Calculated properties

| Crystal | Symmetry | System | Method | Remark | Result |
|---|---|---|---|---|---|
| titanium manganese oxide Ti3MnO8 | P6_3mc | Mn_{Ti}^0 defect, 24-atom supercell | LDA+U | - | total spin moment per cell 9.001 μB; highest spin moment of any atom 3.179 μB |
| gallium aluminum phosphide GaAlP2 | I-42d | P_{Ga}^0 defect, 32-atom supercell | DFT (LDA) | doubtful | total spin moment per cell 0.000 μB |
| gallium fluoride GaF3 | R-3c | Hg_{Ga} defect, 1 of 8 replaced | mBJ | - | total spin moment per cell 1 μB; highest spin moment of any atom 0.278 μB |
| tin titanium sulfide SnTi2S6 | P-3m1 | Bi_{S} defect (site 1 of 3), with 16.7% bismuth | DFT (LDA) | doubtful | total spin moment per cell 0.167 μB; highest spin moment of any atom 0.141 μB |
| strontium hafnium titanium oxide Sr2HfTiO6 | I4/m | N_{O} defect (6-fold site), with 8.33% nitrogen | DFT-PBEsol | - | total spin moment per cell 1 μB; highest spin moment of any atom 0.451 μB |
| sillimanite (Al2SiO5) | Pnma | V_{Al}^0 defect (4-fold site), 32-atom supercell | revPBE | - | total spin moment per cell 3 μB; highest spin moment of any atom 0.787 μB |
| MoSSe | P-6m2 | P_{Se} defect, 1 of 8 replaced | DFT (LDA) | doubtful | total spin moment per cell 0.000 μB; highest spin moment of any atom 0.000 μB |
| Ge3Si3N8 | R3 | C_{N} defect (next to 3 Si), 1 of 16 replaced | DFT-r2SCAN | - | total spin moment per cell 1 μB; highest spin moment of any atom 0.384 μB |
| chromium fluoride CrF3 | R-3c | Mn_{Cr} defect, 1 of 8 replaced | DFT-r2SCAN | - | total spin moment per cell 25 μB; highest spin moment of any atom 3.781 μB |
| Ge2SiN4 | Pm | In_{Ge} defect (site 3 of 4), 1 of 12 replaced | PBEsol+D3 | doubtful: the moment doesn't fit the electron count, so bands are partly filled on this k-mesh | total spin moment per cell 0.702 μB; highest spin moment of any atom 0.189 μB |
| ilmenite-type SnMnO3 | - | V_{Sn}^0 defect, 40-atom supercell | DFT-PBE | - | total spin moment per cell 1.962 μB; highest spin moment of any atom 4.431 μB |
| aluminum gallium oxide Al3GaO6 | R3 | W_{Al} defect (site 3 of 3), 1 of 12 replaced | vdW-DF-C09 | - | total spin moment per cell 3 μB; highest spin moment of any atom 2.186 μB |
| beta-Si3N4 | P6_3/m | V_{N}^0 defect (site 1 of 2), 28-atom supercell | DFT-PBE | - | total spin moment per cell 0.999 μB; highest spin moment of any atom 0.103 μB |
| BiSrO2Cl | Cmcm | Se_{Cl} defect, with 25% selenium | DFT (LDA) | - | total spin moment per cell 1 μB; highest spin moment of any atom 0.290 μB |
| Ge3Si13 | Cm | In_{Si} defect (site 6 of 13), 1 of 26 replaced | DFT-PBE | doubtful | total spin moment per cell 0.117 μB; highest spin moment of any atom 0.012 μB |
| cubic AlCs3F6 | - | V_{Cs}^0 defect (6-fold site), 40-atom supercell | DFT-PBEsol | - | total spin moment per cell 1 μB; highest spin moment of any atom 0.099 μB |